First-principles data

PBEsol ΔSCF on r²SCAN+rVV10 geometries run on aminated (001) surface of monoclinic HfO₂ with 3.8 bridging NH₂ and 3.8 bridging OH groups per nm², surface Hf atom (bonded to 6 O and N, and to F of the adsorbate; 1.6 Å below the adsorbate-free surface's top heavy atom) beside intact adsorbed MoF6, coverage 0.95 × 10¹⁴ cm⁻² (remark: its lab check passed, but had no case like this; the surface is metastable, as it has a lower form; its calibration, in a metal, may not carry over; at best metastable, as a reacted form is lower; less sure for a transition metal in a compound) finished: Hf 4f7/2 binding energy (referenced to the vacuum level of the adsorbate-free surface, calibrated to one measured line) = 20.78 eV